Calculated properties

formula & symmetry & functional & remark & E$_{f}$ [eV/atom] \\
\hline
Hf2RhPt3 & P4mm & HSE06 & - & -1.06 \\
hexagonal barium silicide (Ba$_{3}$Si$_{5}$) & P$\bar{6}$2m & HSE06 & - & -0.40 \\
hexagonal cerium lithium germanide (CeLiGe) & P6$_{3}$/mmc & GAM & doubtful & -0.37 \\
trigonal Cs1 F6 Rb1 Te1 & P3 & r²SCAN & - & -2.65 \\
tetragonal intermetallic AuInSn$_{2}$ & P4/mmm & N12 & - & -0.12 \\
tetragonal intermetallic W$_{2}$Ni$_{6}$Mg$_{3}$Zn & I4mm & MACE-MPA-0 (machine-learned potential) & - & -0.09 \\
monoclinic Cd1 Hg2 Se4 Te2 Zn3 & Cm & HSE06 & - & -0.57 \\
hexagonal potassium gallium silicide (KGaSi) & P6$_{3}$/mmc & rSCAN & - & -0.16 \\
hexagonal tungsten phosphide (W$_{2}$P$_{3}$) & P$\bar{6}$m2 & rev-vdW-DF2 & - & -0.38 \\
Ta5NbC4 & P4/m & r²SCAN & - & -0.24 \\
orthorhombic CaAl$_{2}$S$_{4}$ (calcium thioaluminate) & Cccm & r²SCAN & - & -1.65 \\
monoclinic Ag2 Hg1 Se3 Sn1 Te1 & Cm & AM05 & doubtful: it includes the strain energy of another functional's geometry & -0.19 \\
orthorhombic intermetallic Re$_{4}$CoNiSn$_{6}$ & Immm & PBEsol & - & 0.19 \\
Sr2P2O2S3 & C2/m & PBEsol & - & -1.56 \\
cubic intermetallic NiAu$_{7}$ & Fm$\bar{3}$m & LDA & - & 0.05 \\
monoclinic C2 I4 S2 & P2$_{1}$/c & r2SCAN+D3(BJ) & - & 0.28 \\